Relaxed structures from a DFT study of a W vacancy near the interface of amorphous Al2O3 on monolayer WSe2

They can include metastable forms and reference structures, such as a clean host or a free molecule. Learned potentials proposed many of the starting structures, and made any amorphous part.

A periodic cell (Al64H8O100Se32W15, charge -1, net moment 3 μB), relaxed in HSE06+D3(BJ):
219
Lattice="13.1978 0 0 0 11.4296 0 0 0 19.3007" pbc="T T T"
Se 5.931 9.598 1.449
Se 9.165 9.599 1.548
Se 4.12 0.914 1.631
Se 0.811 1.011 1.65
Se 7.49 1.028 1.552
Se 10.757 1.023 1.634
Se 2.487 3.808 1.598
Se 5.778 3.793 1.572
Se 9.097 3.871 1.638
Se 7.455 6.673 1.557
Se 10.759 6.737 1.642
Se 12.384 9.603 1.624
Se 12.382 3.898 1.679
Se 0.852 6.738 1.669
Se 4.147 6.739 1.694
Se 2.524 9.551 1.777
W 7.492 8.629 3.135
W 5.893 0.019 3.205
W 9.091 0.057 3.237
W 5.825 5.676 3.227
W 2.399 0.033 3.291
W 12.374 0.062 3.305
W 0.842 2.912 3.303
W 4.137 2.868 3.257
W 7.44 2.898 3.254
W 10.73 2.917 3.298
W 2.489 5.674 3.266
W 9.093 5.776 3.265
W 12.38 5.786 3.315
W 10.737 8.643 3.272
W 0.771 8.661 3.324
Se 5.699 9.513 4.652
Se 4.164 6.76 4.765
Se 4.17 0.909 4.868
Se 7.455 0.997 4.9
Se 10.7 1.001 4.936
Se 5.779 3.819 4.92
Se 9.064 3.87 4.927
Se 0.877 6.71 4.913
Se 10.715 6.744 4.944
Se 7.408 6.753 4.854
Se 9.038 9.569 4.865
Se 0.812 1.025 4.962
Se 2.521 3.813 4.957
Se 12.38 3.869 4.959
Se 2.4 9.593 4.985
Se 12.326 9.599 4.968
H 1.732 10.315 6.916
H 1.335 7.325 7.046
H 9.502 6.186 7.418
H 7.406 8.532 7.644
O 12.336 0.557 7.72
O 6.919 9.354 7.795
O 9.685 10.255 7.792
O 1.467 10.417 7.857
O 1.353 2.299 7.957
O 9.411 5.399 7.953
O 1.275 7.508 8
Al 10.614 0.383 8.074
O 6.816 6.069 8.145
O 4.175 7.463 8.13
O 9.081 1.109 8.241
O 7.023 3.352 8.327
O 6.602 0.457 8.359
O 4.246 1.897 8.406
O 11.596 3.187 8.374
O 11.982 5.965 8.38
O 12.104 8.933 8.387
Al 8.006 10.867 8.38
Al 12.933 2.153 8.477
O 4.341 4.689 8.54
Al 5.285 8.889 8.488
O 4.21 10.263 8.639
Al 12.997 10.514 8.588
Al 5.33 3.259 8.703
Al 10.866 4.698 8.841
Al 7.895 4.918 8.819
Al 12.825 7.346 8.751
Al 5.316 6.26 8.892
Al 5.022 0.382 8.995
Al 2.57 1.981 9.074
Al 8.202 2.291 9.109
Al 2.682 7.281 9.051
Al 10.54 9.428 9.08
Al 2.42 10.239 9.376
O 9.256 3.668 9.546
O 11.315 11.004 9.669
O 5.895 7.971 9.823
O 2.277 5.805 9.897
O 9.728 8.182 9.903
O 2.667 0.447 10.013
O 0.684 10.096 10.069
O 8.322 10.444 10.117
Al 3.563 4.564 10.202
O 2.828 8.63 10.216
O 13.107 1.707 10.251
O 2.443 3.139 10.45
O 5.243 3.337 10.529
O 0.082 7.386 10.494
O 4.875 5.87 10.649
O 5.051 0.593 10.74
O 7.7 1.704 10.662
O 7.547 4.979 10.669
O 10.586 5.461 10.672
Al 0.964 5.933 11.14
Al 8.483 8.921 11.126
Al 11.908 0.677 11.154
Al 9.176 4.392 11.245
O 0.012 4.414 11.276
Al 10.639 7.212 11.297
Al 13.133 9.176 11.387
Al 8.513 0.239 11.453
Al 6.106 1.767 11.542
Al 0.865 2.753 11.501
Al 5.699 7.612 11.493
Al 5.973 4.7 11.581
Al 3.466 0.574 11.659
O 10.191 0.881 11.667
O 11.415 8.808 11.722
O 9.024 7.411 11.983
Al 2.941 8.637 12.004
O 6.85 8.878 12.021
O 10.382 3.43 12.169
Al 11.669 4.676 12.177
O 12.566 10.787 12.267
O 3.551 10.322 12.401
O 1.811 0.966 12.542
O 1.956 6.161 12.513
O 9.027 10.043 12.492
O 7.014 0.384 12.555
O 6.545 3.237 12.64
O 6.382 6.311 12.635
O 4.327 7.748 12.619
O 1.262 8.828 12.555
O 12.492 1.797 12.659
O 11.61 6.426 12.666
O 4.244 1.844 12.801
O 4.462 4.718 13.011
O 1.739 3.412 13.066
O 8.677 5.06 13.122
Al 10.79 9.967 13.072
Al 10.544 1.876 13.224
Al 8.038 6.698 13.155
Al 0.263 0.468 13.479
Al 7.324 9.613 13.596
Al 2.582 5.056 13.717
O 8.676 2.159 13.777
O 12.166 4.241 13.832
Al 4.942 6.417 13.788
Al 2.683 1.921 13.885
Al 5.14 3.165 13.9
Al 7.889 3.718 13.881
O 10.751 0.04 14.055
Al 7.459 0.958 14.139
Al 3.897 10.351 14.13
Al 11.757 7.034 14.29
O 7.84 7.991 14.34
Al 1.133 8.939 14.29
Al 0.431 3.509 14.373
O 10.93 8.654 14.376
O 5.526 9.932 14.611
O 0.449 10.515 14.703
O 6.497 4.266 14.842
O 3.521 6.145 14.821
O 2.833 9.071 14.832
O 7.88 10.829 14.782
O 3.276 0.427 14.859
O 0.891 1.825 14.853
O 6.09 1.769 14.913
O 3.611 3.168 14.939
O 0.162 7.614 14.937
O 10.93 2.282 14.983
O 1.36 4.862 15.035
Al 11.164 4.023 15.322
O 5.797 6.911 15.429
O 11.055 5.909 15.475
Al 10.591 0.613 15.731
O 9.364 4.145 15.907
Al 7.517 7.605 16.074
Al 10.521 8.912 16.116
O 12.759 3.572 16.241
Al 4.357 6.398 16.326
O 8.911 1.162 16.396
Al 5.722 10.12 16.388
O 12.202 0.485 16.53
Al 6.578 4.667 16.538
O 9.366 7.671 16.511
O 9.88 10.441 16.536
Al 0.155 10.544 16.526
Al 8.189 10.873 16.534
Al 3.167 0.494 16.629
Al 6.038 1.734 16.684
Al 0.231 1.82 16.655
Al 3.58 3.454 16.698
Al 0.846 4.78 16.709
Al 9.604 5.898 16.659
Al 2.989 8.936 16.65
O 7.72 5.947 16.849
Al 0.146 7.776 16.76
O 7.136 9.186 16.798
O 12.112 9.038 16.878
O 4.024 10.363 16.941
Al 8.923 2.785 16.992
O 4.807 4.763 16.972
O 1.301 9.141 16.98
O 6.551 0.122 17.061
O 1.464 0.473 17.066
O 4.288 1.844 17.138
O 7.111 3.072 17.231
O 1.994 3.605 17.341
O 3.705 7.576 17.327
O 0.348 6.241 17.45
O 10.185 2.822 18.192
O 10.394 5.437 18.155
H 11.736 2.315 18.343
H 11.273 5.797 18.289
O 12.729 2.129 18.393
H 10.357 3.776 18.381
H 13.108 2.809 18.962

A periodic cell (Al64H8O100Se32W15, charge -2), relaxed in HSE06+D3(BJ):
219
Lattice="13.1978 0 0 0 11.4296 0 0 0 19.3007" pbc="T T T"
Se 5.938 9.532 1.44
Se 4.153 0.834 1.617
Se 7.514 0.914 1.611
Se 2.519 3.655 1.627
Se 5.847 3.656 1.633
Se 4.198 6.433 1.594
Se 7.49 6.571 1.584
Se 9.175 9.486 1.599
Se 12.388 9.51 1.646
Se 0.866 0.86 1.703
Se 10.783 0.931 1.682
Se 9.135 3.766 1.693
Se 12.422 3.802 1.719
Se 10.819 6.629 1.711
Se 0.964 6.652 1.757
Se 2.576 9.39 1.847
W 5.857 5.588 3.224
W 7.462 8.533 3.17
W 5.844 11.341 3.212
W 4.174 2.721 3.288
W 0.862 2.781 3.33
W 7.495 2.775 3.313
W 2.634 5.494 3.316
W 9.125 5.68 3.311
W 10.775 8.539 3.315
W 0.814 8.658 3.339
W 2.543 11.391 3.344
W 9.123 11.371 3.281
W 12.388 11.369 3.347
W 10.774 2.823 3.351
W 12.446 5.677 3.364
Se 5.643 9.326 4.612
Se 7.452 0.849 4.929
Se 5.821 3.723 4.931
Se 4.161 6.519 4.874
Se 0.993 6.647 4.902
Se 7.416 6.647 4.884
Se 9.05 9.44 4.889
Se 4.226 0.83 4.954
Se 0.863 0.896 4.972
Se 10.724 0.899 4.982
Se 2.541 3.636 4.988
Se 9.105 3.773 4.98
Se 12.44 3.767 5.005
Se 10.767 6.64 4.98
Se 2.441 9.523 5.042
Se 12.35 9.5 5.021
H 1.736 10.297 6.905
H 1.322 7.3 7.024
H 9.489 6.206 7.385
H 7.391 8.675 7.449
O 12.353 0.593 7.71
O 6.904 9.451 7.755
O 9.682 10.292 7.768
O 1.471 10.443 7.847
O 9.403 5.437 7.947
Al 10.619 0.423 7.998
O 1.349 2.349 7.953
O 1.263 7.528 7.974
O 6.805 6.093 8.136
O 4.169 7.511 8.118
O 9.091 1.146 8.227
O 7.012 3.39 8.312
O 6.623 0.548 8.394
O 4.24 1.938 8.396
O 11.589 3.218 8.368
O 11.979 5.993 8.383
O 12.102 8.969 8.382
Al 8.013 10.928 8.358
Al 12.93 2.19 8.463
O 4.323 4.731 8.525
Al 5.288 8.932 8.455
O 4.222 10.311 8.632
Al 13.001 10.548 8.576
Al 5.319 3.305 8.675
Al 12.819 7.38 8.733
Al 10.855 4.728 8.826
Al 7.888 4.947 8.805
Al 5.303 6.298 8.863
Al 5.026 0.431 8.987
Al 2.671 7.321 9.025
Al 2.567 2.023 9.063
Al 8.176 2.309 9.085
Al 10.536 9.478 9.063
Al 2.422 10.281 9.36
O 9.242 3.693 9.526
O 11.314 11.045 9.645
O 5.903 8.021 9.794
O 2.274 5.849 9.886
O 9.734 8.229 9.892
O 2.664 0.488 10
O 0.683 10.139 10.063
O 8.32 10.484 10.098
O 13.104 1.746 10.24
Al 3.559 4.605 10.189
O 2.822 8.67 10.195
O 2.437 3.181 10.44
O 5.234 3.381 10.508
O 0.076 7.426 10.479
O 4.876 5.918 10.627
O 5.047 0.635 10.732
O 7.707 1.75 10.662
O 7.543 5.011 10.658
O 10.573 5.494 10.66
Al 11.902 0.708 11.129
Al 0.956 5.971 11.122
Al 8.476 8.958 11.102
Al 9.17 4.414 11.222
O 0 4.453 11.26
Al 10.63 7.249 11.281
Al 8.514 0.276 11.438
Al 13.128 9.213 11.373
Al 6.108 1.802 11.529
Al 0.853 2.794 11.485
Al 5.694 7.648 11.461
Al 3.461 0.615 11.647
Al 5.967 4.739 11.56
O 10.191 0.913 11.656
O 11.414 8.84 11.722
O 9.011 7.443 11.958
Al 2.936 8.682 11.981
O 6.843 8.916 12
O 10.377 3.463 12.152
Al 11.658 4.714 12.165
O 12.561 10.825 12.25
O 3.551 10.361 12.383
O 7.013 0.415 12.544
O 1.808 0.993 12.531
O 1.94 6.19 12.5
O 1.26 8.865 12.539
O 9.023 10.076 12.473
O 12.492 1.836 12.647
O 6.535 3.272 12.621
O 6.372 6.348 12.613
O 4.319 7.786 12.588
O 11.593 6.461 12.656
O 4.236 1.882 12.787
O 1.727 3.442 13.046
O 4.452 4.754 12.986
O 8.668 5.093 13.114
Al 8.029 6.73 13.133
Al 10.784 9.999 13.064
Al 10.542 1.911 13.208
Al 0.258 0.503 13.464
Al 7.32 9.649 13.574
Al 2.569 5.085 13.7
O 8.67 2.195 13.754
O 12.159 4.28 13.819
Al 4.926 6.458 13.76
Al 2.672 1.953 13.873
Al 5.131 3.199 13.88
Al 7.876 3.749 13.861
O 10.75 0.072 14.045
Al 7.463 0.989 14.129
Al 3.896 10.386 14.113
Al 11.744 7.067 14.281
O 7.84 8.026 14.316
Al 1.129 8.971 14.277
Al 0.418 3.534 14.357
O 10.915 8.687 14.371
O 5.527 9.97 14.591
O 0.444 10.549 14.684
O 3.277 0.46 14.842
O 0.897 1.857 14.839
O 6.483 4.292 14.823
O 3.506 6.18 14.795
O 2.832 9.105 14.811
O 7.884 10.857 14.764
O 6.089 1.799 14.896
O 3.606 3.2 14.917
O 0.151 7.649 14.917
O 10.925 2.318 14.959
O 1.357 4.878 15.021
Al 11.159 4.056 15.315
O 5.777 6.959 15.386
O 11.042 5.943 15.467
Al 10.6 0.655 15.721
O 9.367 4.17 15.906
Al 7.504 7.64 16.044
Al 10.518 8.943 16.115
O 12.745 3.604 16.227
Al 4.349 6.433 16.297
O 8.903 1.198 16.365
Al 5.721 10.149 16.371
O 12.216 0.535 16.512
Al 6.561 4.689 16.52
O 9.357 7.703 16.509
O 9.884 10.479 16.528
Al 0.158 10.586 16.509
Al 8.191 10.906 16.516
Al 3.172 0.524 16.613
Al 9.578 5.925 16.641
Al 2.988 8.971 16.632
Al 6.04 1.763 16.668
Al 0.269 1.871 16.666
Al 3.566 3.472 16.677
Al 0.84 4.798 16.696
Al 0.153 7.806 16.748
O 7.69 5.984 16.79
O 7.136 9.219 16.772
O 4.786 4.791 16.94
O 12.113 9.067 16.866
O 4.026 10.396 16.92
O 6.552 0.152 17.04
O 1.474 0.495 17.049
Al 8.924 2.814 16.993
O 1.301 9.181 16.95
O 4.291 1.873 17.117
O 7.107 3.104 17.215
O 1.955 3.552 17.285
O 3.723 7.622 17.3
O 0.454 6.288 17.421
O 10.268 5.401 18.143
O 10.201 2.802 18.175
O 12.759 2.138 18.397
H 11.766 2.312 18.353
H 10.35 3.75 18.403
H 10.53 6.016 18.829
H 13.129 2.775 19.02

A periodic cell (Al64H8O100Se32W15, charge -2, net moment 2 μB), relaxed in HSE06+D3(BJ):
219
Lattice="13.1978 0 0 0 11.4296 0 0 0 19.3007" pbc="T T T"
Se 6.024 9.563 1.392
Se 4.157 0.806 1.64
Se 7.557 0.939 1.577
Se 2.525 3.69 1.643
Se 5.838 3.66 1.621
Se 7.467 6.565 1.596
Se 9.221 9.498 1.573
Se 0.85 0.894 1.676
Se 10.808 0.93 1.674
Se 9.142 3.773 1.682
Se 12.425 3.804 1.722
Se 4.2 6.527 1.661
Se 0.931 6.631 1.737
Se 10.811 6.632 1.709
Se 12.439 9.496 1.663
Se 2.598 9.425 1.841
W 7.52 8.549 3.143
W 5.941 11.347 3.195
W 4.182 2.733 3.285
W 0.873 2.787 3.333
W 7.501 2.781 3.299
W 10.775 2.822 3.344
W 2.579 5.549 3.329
W 5.814 5.563 3.251
W 9.12 5.675 3.307
W 10.786 8.548 3.309
W 2.45 11.359 3.32
W 9.141 11.38 3.265
W 12.419 11.384 3.343
W 12.439 5.678 3.367
W 0.827 8.57 3.369
Se 5.686 9.371 4.585
Se 4.226 0.785 4.89
Se 7.489 0.867 4.926
Se 5.824 3.693 4.941
Se 4.183 6.494 4.935
Se 7.407 6.664 4.863
Se 9.071 9.458 4.885
Se 0.859 0.912 4.99
Se 10.739 0.897 4.972
Se 2.554 3.658 4.982
Se 9.105 3.774 4.974
Se 12.434 3.762 5.002
Se 0.95 6.606 4.953
Se 10.754 6.646 4.977
Se 2.453 9.51 5.041
Se 12.372 9.496 5.01
H 1.738 10.279 6.907
H 1.322 7.302 7.041
H 9.488 6.195 7.382
H 7.386 8.66 7.466
O 12.349 0.586 7.716
O 6.901 9.441 7.759
O 9.678 10.287 7.775
O 1.471 10.437 7.848
O 9.402 5.43 7.95
Al 10.616 0.418 8.013
O 1.345 2.342 7.957
O 1.262 7.53 7.99
O 6.804 6.09 8.139
O 4.167 7.508 8.13
O 9.087 1.142 8.232
O 7.01 3.385 8.317
O 6.619 0.54 8.392
O 4.237 1.933 8.399
O 11.584 3.21 8.374
O 11.979 5.986 8.389
O 12.098 8.963 8.386
Al 8.008 10.92 8.364
Al 12.927 2.184 8.469
O 4.321 4.726 8.532
Al 5.286 8.927 8.465
O 4.219 10.306 8.639
Al 13 10.54 8.575
Al 5.316 3.3 8.679
Al 12.816 7.375 8.741
Al 10.854 4.723 8.831
Al 7.886 4.943 8.808
Al 5.301 6.292 8.865
Al 5.023 0.427 8.99
Al 2.671 7.317 9.038
Al 2.564 2.018 9.066
Al 8.175 2.306 9.091
Al 10.533 9.471 9.068
Al 2.419 10.276 9.364
O 9.24 3.69 9.532
O 11.309 11.04 9.651
O 5.907 8.017 9.801
O 2.272 5.844 9.896
O 9.729 8.224 9.898
O 2.66 0.483 10.005
O 0.679 10.133 10.064
O 8.313 10.479 10.103
O 13.101 1.741 10.245
Al 3.558 4.6 10.195
O 2.819 8.667 10.204
O 2.434 3.175 10.444
O 5.23 3.378 10.513
O 0.071 7.421 10.488
O 4.874 5.915 10.631
O 5.043 0.632 10.735
O 7.702 1.745 10.665
O 7.541 5.008 10.661
O 10.57 5.49 10.665
Al 11.898 0.704 11.135
Al 0.952 5.967 11.13
Al 8.47 8.953 11.107
Al 9.166 4.411 11.228
O 13.195 4.449 11.265
Al 10.626 7.246 11.287
Al 8.509 0.271 11.443
Al 13.125 9.211 11.378
Al 6.104 1.799 11.534
Al 0.852 2.79 11.489
Al 5.69 7.642 11.467
Al 5.965 4.735 11.565
Al 3.457 0.611 11.651
O 10.186 0.909 11.661
O 11.41 8.837 11.726
O 9.007 7.44 11.964
Al 2.933 8.68 11.989
O 6.838 8.911 12.007
O 10.373 3.459 12.156
Al 11.655 4.71 12.169
O 12.559 10.822 12.254
O 3.548 10.358 12.39
O 7.009 0.412 12.549
O 1.804 0.991 12.535
O 1.935 6.189 12.508
O 1.256 8.863 12.545
O 9.018 10.072 12.477
O 6.532 3.27 12.626
O 6.369 6.343 12.62
O 4.316 7.781 12.595
O 12.485 1.831 12.653
O 11.589 6.458 12.661
O 4.232 1.878 12.792
O 4.447 4.75 12.99
O 1.724 3.439 13.051
O 8.664 5.09 13.118
Al 8.025 6.726 13.139
Al 10.777 9.995 13.069
Al 10.538 1.907 13.212
Al 0.254 0.499 13.469
Al 7.315 9.645 13.581
Al 2.566 5.081 13.705
O 8.666 2.192 13.758
O 12.155 4.276 13.822
Al 4.922 6.454 13.766
Al 2.669 1.95 13.877
Al 5.128 3.196 13.884
Al 7.874 3.747 13.869
O 10.745 0.068 14.049
Al 7.46 0.985 14.134
Al 3.892 10.383 14.12
Al 11.739 7.064 14.286
O 7.836 8.021 14.322
Al 1.124 8.968 14.282
Al 0.415 3.531 14.361
O 10.91 8.683 14.376
O 5.522 9.966 14.598
O 0.44 10.546 14.69
O 3.272 0.458 14.849
O 0.892 1.854 14.844
O 6.478 4.29 14.828
O 3.502 6.176 14.801
O 2.828 9.103 14.816
O 7.88 10.853 14.769
O 6.085 1.796 14.9
O 3.602 3.198 14.922
O 0.146 7.646 14.923
O 10.921 2.315 14.964
O 1.354 4.875 15.025
Al 11.154 4.053 15.317
O 5.773 6.955 15.393
O 11.036 5.939 15.47
Al 10.594 0.651 15.725
O 9.359 4.167 15.903
Al 7.499 7.637 16.05
Al 10.513 8.94 16.121
O 12.741 3.603 16.229
Al 4.344 6.431 16.304
O 8.896 1.195 16.366
Al 5.716 10.146 16.378
O 12.21 0.532 16.517
Al 6.556 4.686 16.525
O 9.353 7.7 16.515
O 9.879 10.476 16.534
Al 0.152 10.583 16.515
Al 8.186 10.901 16.521
Al 3.166 0.521 16.62
Al 9.573 5.922 16.644
Al 2.983 8.969 16.638
Al 6.034 1.76 16.672
Al 0.263 1.869 16.669
Al 3.561 3.47 16.681
Al 0.836 4.796 16.7
O 7.686 5.981 16.795
Al 0.148 7.804 16.753
O 7.131 9.216 16.777
O 4.781 4.788 16.947
O 12.108 9.064 16.872
O 4.021 10.393 16.926
O 6.547 0.149 17.045
Al 8.917 2.811 16.992
O 1.296 9.179 16.955
O 1.468 0.494 17.056
O 4.286 1.871 17.122
O 7.102 3.101 17.219
O 1.95 3.551 17.29
O 3.718 7.619 17.305
O 0.45 6.285 17.426
O 10.267 5.394 18.143
O 10.195 2.8 18.172
H 11.752 2.313 18.347
O 12.746 2.145 18.396
H 10.343 3.749 18.401
H 10.525 6.008 18.832
H 13.107 2.796 19.011

A periodic cell (Al64H8O100Se32W15, charge -3, net moment 1 μB), relaxed in HSE06+D3(BJ):
219
Lattice="13.1978 0 0 0 11.4296 0 0 0 19.3007" pbc="T T T"
Se 4.076 6.374 1.509
Se 4.05 0.8 1.647
Se 7.387 0.878 1.627
Se 2.393 3.627 1.618
Se 5.736 3.634 1.627
Se 7.385 6.57 1.601
Se 9.039 9.463 1.622
Se 12.272 9.495 1.646
Se 0.747 0.855 1.696
Se 10.663 0.914 1.72
Se 9.014 3.752 1.699
Se 12.297 3.798 1.718
Se 0.834 6.644 1.73
Se 10.696 6.625 1.729
Se 5.699 9.416 1.671
Se 2.444 9.398 1.844
W 5.746 5.562 3.224
W 7.375 8.49 3.232
W 4.054 2.713 3.284
W 7.385 2.747 3.321
W 0.735 2.774 3.33
W 2.516 5.498 3.267
W 9.007 5.658 3.324
W 10.662 8.541 3.324
W 0.697 8.63 3.339
W 5.75 11.35 3.278
W 8.984 11.341 3.307
W 10.658 2.838 3.361
W 12.34 5.673 3.362
W 12.303 11.347 3.35
W 2.389 11.386 3.355
Se 4.069 6.601 4.75
Se 5.701 3.704 4.929
Se 0.898 6.632 4.898
Se 7.308 6.608 4.907
Se 5.668 9.397 4.856
Se 8.956 9.419 4.922
Se 4.098 0.835 4.958
Se 0.743 0.906 4.991
Se 7.349 0.854 4.97
Se 10.624 0.879 4.95
Se 2.429 3.663 4.968
Se 8.983 3.765 4.993
Se 12.331 3.776 5.008
Se 10.661 6.63 4.98
Se 2.336 9.52 5.035
Se 12.253 9.479 5.029
H 6.725 9.628 6.728
H 1.678 10.377 6.948
H 1.407 7.39 7.027
Al 10.544 0.422 7.4
H 9.453 6.357 7.505
O 6.88 9.58 7.717
O 9.753 10.265 7.734
O 12.253 0.599 7.771
O 9.44 5.508 7.946
O 1.466 10.543 7.897
O 9.106 1.105 8.036
O 1.338 2.281 7.978
O 1.351 7.589 7.982
O 6.834 6.012 8.139
O 4.234 7.526 8.129
O 6.978 3.363 8.221
O 11.714 3.355 8.325
O 12.039 6.118 8.274
Al 8.073 10.911 8.335
O 4.26 1.937 8.394
O 12.168 9.024 8.352
O 6.736 0.675 8.497
Al 12.908 2.182 8.488
O 4.311 4.752 8.531
Al 5.348 8.947 8.467
Al 5.308 3.333 8.641
Al 10.964 4.846 8.714
Al 7.936 4.857 8.729
Al 12.892 7.466 8.715
O 4.283 10.339 8.653
Al 12.993 10.608 8.697
Al 8.063 2.157 8.924
Al 5.353 6.298 8.852
Al 5.085 0.46 9.006
Al 2.739 7.332 9.041
Al 2.583 2.015 9.07
Al 10.619 9.55 9.084
O 9.233 3.565 9.298
Al 2.464 10.298 9.373
O 6.008 8.031 9.78
O 2.319 5.87 9.909
O 9.834 8.268 9.907
O 11.499 10.9 9.851
O 2.718 0.501 10.029
O 0.78 10.117 10.116
O 8.378 10.484 10.07
Al 3.596 4.619 10.214
O 2.91 8.681 10.199
O 13.109 1.739 10.261
O 2.465 3.191 10.439
O 5.294 3.391 10.485
O 0.103 7.424 10.474
O 7.812 1.782 10.637
O 10.616 5.428 10.566
O 4.956 5.924 10.615
O 5.107 0.664 10.749
O 7.664 4.909 10.661
Al 9.278 4.189 10.945
Al 0.975 5.97 11.124
Al 8.523 8.946 11.087
Al 11.934 0.664 11.164
O 0.014 4.447 11.265
Al 10.648 7.224 11.265
Al 8.577 0.275 11.418
Al 13.154 9.22 11.402
Al 6.211 1.827 11.493
Al 0.874 2.794 11.486
Al 6.057 4.736 11.534
Al 5.759 7.65 11.451
Al 3.51 0.631 11.665
O 10.226 0.916 11.684
O 11.474 8.775 11.816
O 9.008 7.401 11.912
Al 2.992 8.704 11.981
O 6.88 8.941 11.992
O 10.342 3.457 12.14
Al 11.653 4.686 12.158
O 12.6 10.801 12.32
O 3.607 10.373 12.395
O 7.082 0.439 12.516
O 1.835 0.979 12.548
O 1.952 6.16 12.509
O 1.316 8.851 12.544
O 9.071 10.063 12.458
O 6.582 3.281 12.618
O 6.439 6.336 12.594
O 11.566 6.41 12.646
O 4.368 7.775 12.568
O 12.507 1.821 12.673
O 4.241 1.895 12.804
O 4.48 4.747 12.963
O 1.737 3.427 13.05
Al 10.825 9.969 13.091
Al 10.56 1.887 13.238
Al 8.088 6.741 13.18
Al 0.294 0.495 13.492
O 8.74 5.204 13.51
Al 7.37 9.661 13.567
Al 2.591 5.066 13.706
Al 4.964 6.436 13.732
O 8.692 2.217 13.799
O 12.15 4.245 13.813
Al 2.689 1.951 13.883
Al 5.149 3.192 13.875
Al 7.897 3.781 13.884
O 10.756 0.049 14.068
Al 7.485 1.001 14.117
Al 3.925 10.394 14.128
Al 11.748 7.039 14.272
O 7.875 8.072 14.319
Al 1.161 8.957 14.278
Al 0.422 3.519 14.357
O 10.922 8.656 14.397
O 5.556 9.98 14.598
O 0.485 10.535 14.71
O 6.458 4.233 14.848
O 3.541 6.167 14.782
O 2.867 9.101 14.812
O 7.916 10.877 14.761
O 3.295 0.461 14.858
O 0.918 1.847 14.853
O 6.095 1.76 14.891
O 3.618 3.211 14.917
O 0.166 7.637 14.902
O 10.954 2.296 14.976
O 1.366 4.867 15.016
Al 11.171 4.043 15.334
O 5.819 6.942 15.353
O 11.093 5.928 15.495
Al 10.626 0.634 15.744
O 9.446 4.134 16.026
Al 7.536 7.624 16.036
Al 10.541 8.911 16.136
O 12.767 3.59 16.228
Al 4.395 6.426 16.277
O 8.955 1.18 16.432
Al 5.748 10.139 16.375
O 12.244 0.517 16.53
Al 6.584 4.662 16.533
O 9.376 7.675 16.524
O 9.905 10.448 16.537
Al 0.188 10.567 16.526
Al 8.219 10.897 16.518
Al 3.195 0.521 16.628
Al 3.021 8.964 16.631
Al 6.065 1.749 16.663
Al 0.293 1.861 16.68
Al 3.592 3.471 16.679
Al 0.861 4.782 16.693
Al 9.607 5.895 16.661
Al 0.177 7.785 16.735
O 7.706 5.963 16.789
O 7.16 9.205 16.773
O 4.808 4.79 16.948
O 12.141 9.047 16.878
O 1.332 9.156 16.949
O 4.052 10.393 16.927
O 6.58 0.139 17.048
O 1.499 0.483 17.069
O 4.317 1.871 17.118
Al 8.962 2.789 17.077
O 7.133 3.079 17.233
O 1.975 3.532 17.278
O 3.792 7.627 17.279
O 0.502 6.276 17.416
O 10.296 5.412 18.181
O 10.226 2.788 18.279
O 12.778 2.145 18.403
H 11.781 2.326 18.384
H 10.372 3.743 18.477
H 10.505 6.043 18.87
H 13.168 2.752 19.042
